DFT results

r2SCAN predicts that a Ga atom (bonded to 4 O; 2.76 Å from the defect) at an O vacancy (charge +2; the missing O was bonded to 2 Ga and 1 Zn; nearest metals Zn at 1.7 Å, Ga at 2.6 Å, Ga at 2.8 Å, Ga at 3.6 Å and Ga at 3.7 Å) in InGaZnO₄ in a low-density amorphous state at 5.24 g/cm³ (remark: not checked against measurements; a learned potential made the glass; includes a lasting rearrangement of the glass; without the cell's charged background, about 0.2 eV higher per unit of positive charge; with the core hole its sign may differ) has an initial-state chemical shift of the Ga 1s binding energy from its mean in the defect-free film of 0.41 eV and an initial-state Ga 1s core-level shift (CLS) from the same atom's binding energy in the pristine structure of 0.28 eV.